DFT results

r²SCAN predicts that a periodically ordered alloy containing 1 Cd_Al per 8 Al lattice sites in AlN [P63mc] (WZ structure, P3m1 Al7CdN8 cell, charge state q = 0, (10-10)[-12-10] shear loading, other σij = 0) has a strain energy (at 21% shear strain) of 126.8 meV/atom, a strain energy (at 24.5% shear strain) of 165.6 meV/atom, a strain energy (at 26.2% shear strain) of 185.0 meV/atom and a strain energy (at 28% shear strain) of 203.8 meV/atom.